First-principles data

crystal, space group, system, method, remark, result
B1 Ir6 Sc2 (111), Fm-3m, 13.8 Å thick film, DFT-PBEsol, -, electronic DOS in a window of about ±0.2 eV centered on the Fermi energy 0.713 states/eV per atom
Mg2 S3 Te2 Zn3, R3m, -, WC, -, CBM effective mass 0.17 m₀
Cd3 S2 Te3 Zn2 (11-20), R3m, 8.5 Å thick film, DFT-r2SCAN, -, CBM depth below vacuum 3.7 eV
As1 In2 Mg4 N8 P1, Pm, -, DFT-PBEsol, -, low-frequency dielectric constant 10
ordered Mg0.5Zn0.5Te (010), Pna21, 13.3 Å thick film, HISS, -, calculated Eg^dir 3.442 eV
Nb2Al3, C2/m, "(001) surface, 14.3 Å film", DFT-PBEsol, -, work function 3.5 eV
Ba1 N1 O1 Y1, Pca21, -, DFT-r2SCAN, doubtful, directional harmonic mean hole mass ⟨1/mh*⟩⁻¹ 1.357 m₀
K2YScTe8, P422, -, MS1, doubtful: the gap is so narrow that the bands may be crossed or inverted, calculated band gap 0.1 eV